DFT results

hexagonal Mg4AsBr3Cl2 (space group No. 189) | LDA | transverse speed of sound in a polycrystal 1.809 km/s | elastic Debye temperature 207.1 K
triclinic Tl2KCsO2 (space group No. 2) | MACE-MPA-0 (machine-learned potential) | transverse speed of sound in a polycrystal 1.215 km/s | elastic Debye temperature 134.1 K
tetragonal Ac4O4BrCl3 (space group No. 107) | GGA-PBEsol | transverse speed of sound in a polycrystal 2.109 km/s | elastic Debye temperature 253.0 K
orthorhombic In2Al2PAs3 (space group No. 38) | LDA | transverse speed of sound in a polycrystal 2.780 km/s | elastic Debye temperature 319.2 K
tetragonal Mg4K4Sb3As (space group No. 107) | GGA-PBEsol | transverse speed of sound in a polycrystal 2.245 km/s | elastic Debye temperature 237.9 K
trigonal B2NP (space group No. 156) | GGA-PBE | transverse speed of sound in a polycrystal 7.700 km/s | elastic Debye temperature 1219 K
Hg3ZnSeSTe2 (space group Cm) | PET-OMAD-S (machine-learned potential) | transverse speed of sound in a polycrystal 1.414 km/s | elastic Debye temperature 154.5 K
triclinic Nb2VTaO10 (space group No. 1) | PET-MAD-S 1.6+D3(BJ) (machine-learned potential) | transverse speed of sound in a polycrystal 3.086 km/s | elastic Debye temperature 434.6 K
In4BrClI2 (space group Cm) | GGA-PBEsol | transverse speed of sound in a polycrystal 1.298 km/s | elastic Debye temperature 136.1 K
rhombohedral Sn2ZnMg3O8 (space group No. 166) | r²SCAN+D3(BJ)-ATM | transverse speed of sound in a polycrystal 3.566 km/s | elastic Debye temperature 530.7 K
MgInGaO4 (space group Imma) | SevenNet-l3i5 (machine-learned potential) | transverse speed of sound in a polycrystal 3.383 km/s | elastic Debye temperature 491.6 K
NaLi2N3C3O3 (space group Cm) | GGA-PBE | transverse speed of sound in a polycrystal 2.003 km/s | elastic Debye temperature 287.6 K
cubic Zn8SeS6O (space group No. 216) | MACE-MPA-0 (machine-learned potential) | transverse speed of sound in a polycrystal 2.654 km/s | elastic Debye temperature 328.4 K
orthorhombic SnRh3La3Sb2 (space group No. 38) | MACE-MPA-0 (machine-learned potential) | transverse speed of sound in a polycrystal 1.982 km/s | elastic Debye temperature 231.9 K
Hg4SeTeS2 (space group Pmm2) | Stillinger-Weber (force field) | transverse speed of sound in a polycrystal 1.539 km/s | elastic Debye temperature 170.0 K
tetragonal GaAlP2 (space group No. 115) | GGA-PBE | transverse speed of sound in a polycrystal 3.916 km/s | elastic Debye temperature 468.5 K
rhombohedral NaKSb2O6 (space group No. 146) | MACE-MPA-0 (machine-learned potential) | transverse speed of sound in a polycrystal 2.606 km/s | elastic Debye temperature 349.0 K
cubic Ga4SbP3 (space group No. 215) | PET-OMat-S (machine-learned potential) | transverse speed of sound in a polycrystal 3.027 km/s | elastic Debye temperature 351.2 K
orthorhombic MoVTi2Si8 (space group No. 21) | PET-OMat-S (machine-learned potential) | transverse speed of sound in a polycrystal 5.107 km/s | elastic Debye temperature 702.7 K
rhombohedral Al5PAs4 (space group No. 160) | GGA-PBE | transverse speed of sound in a polycrystal 3.500 km/s | elastic Debye temperature 407.0 K
monoclinic NiCu4Al5 (space group No. 12) | SevenNet-0 (machine-learned potential) | transverse speed of sound in a polycrystal 2.354 km/s | elastic Debye temperature 330.0 K
trigonal Ni3Mg2CaH9 (space group No. 164) | MACE-MPA-0 (machine-learned potential) | transverse speed of sound in a polycrystal 3.311 km/s | elastic Debye temperature 552.5 K
orthorhombic SrBaF2I2 (space group No. 74) | PET-MAD-S 1.6 (machine-learned potential) (remark: doubtful: it relaxed to a cell whose proportions differ from the given one's by over 8%) | transverse speed of sound in a polycrystal 1.769 km/s | elastic Debye temperature 192.2 K
cubic Sc3ThAs4 (space group No. 221) | PET-MAD-S 1.6 (machine-learned potential) | transverse speed of sound in a polycrystal 3.146 km/s | elastic Debye temperature 365.4 K
orthorhombic ZnHgCd2S2Se2 (space group No. 39) | Stillinger-Weber (force field) | transverse speed of sound in a polycrystal 2.311 km/s | elastic Debye temperature 262.4 K
HgZn3Te2Se2 (space group Cm) | PET-MAD-S 1.6 (machine-learned potential) | transverse speed of sound in a polycrystal 1.842 km/s | elastic Debye temperature 204.0 K
cubic B4As3N (space group No. 215) | GFN1-xTB (tight binding) | transverse speed of sound in a polycrystal 5.350 km/s | elastic Debye temperature 782.9 K
AlIn3P4 (space group P-43m) | GGA-PBEsol | transverse speed of sound in a polycrystal 2.864 km/s | elastic Debye temperature 329.9 K
trigonal Hg3Ca2Sr (space group No. 164) | MACE-MPA-0 (machine-learned potential) | transverse speed of sound in a polycrystal 1.493 km/s | elastic Debye temperature 160.1 K
tetragonal TaK2RbO8 (space group No. 82) | MACE-MPA-0 (machine-learned potential) | transverse speed of sound in a polycrystal 1.782 km/s | elastic Debye temperature 231.5 K
orthorhombic MoTa3W2Nb4 (space group No. 38) | PET-OMat-S (machine-learned potential) | transverse speed of sound in a polycrystal 1.882 km/s | elastic Debye temperature 244.0 K
monoclinic Nb2TaAsP2 (space group No. 8) | MACE-MPA-0 (machine-learned potential) | transverse speed of sound in a polycrystal 3.622 km/s | elastic Debye temperature 474.4 K